First-principles data

Calculations on PtTe2 (space group P-3m1) (+1% uniaxial strain along [11-20], other dimensions held) with r2SCAN yield a lowest zone-center optical phonon frequency (negative if imaginary) of 108.4 cm^-1.
With HSEsol+SOC, we obtain for Ta₂CSi (space group #31) a theoretical bandgap energy of 0.00 eV.
With PBEsol, we obtain for BeHgS₂ (space group #8) (biaxially strained by +1.5% in the (001) plane) a cell volume per atom of 19.2 Å3/atom.
With r2SCAN, we obtain for Cs₂H₂FCl₃ (space group #42) (uniaxially strained by +2.4% along [100]) a cell volume per atom of 28.5 Å3/atom.
With rVV10, we obtain for Sb₄Te₄SeS (space group #10) a G_VRH of 20.52 GPa, an E_Hill of 51.66 GPa, a Hill-averaged Poisson ratio of 0.259, an isotropic aggregate VP of 3.289 km s⁻¹, a polycrystalline shear wave velocity of 1.876 km s⁻¹ and a θD^el of 196.4 K.
Calculations on LiTiZnGa (space group #47) (using the MgTiZnGa cell parameters) with r2SCAN yield a theoretical bandgap energy of 0.00 eV.
Calculations on Nb10CoRh (space group C2/m) with WC yield a near-Fermi-level density of states (DOS, window half-width ≈ 0.4 eV) of 0.915 states/eV per atom.
With r2SCAN+D3(BJ)-ATM+SOC, we obtain for Ta₄GaAlC₂ (space group #187) a cell volume per atom of 14.1 Å3/atom.